r2SCAN+rVV10 predicts that Sr single atom + V_Se(top) + V_Se(bottom), nearest pair, in free-standing 1T-PtSe2 monolayer (adsorbed state, relaxed) has a Bader charge of Sr of 1.51 e, a Hirshfeld moment of Sr of 0.00 μB, a net spin moment of 0.0 μB, a shortest Sr-Pt distance of 2.85 Å and a shortest Sr-Se distance of 2.98 Å.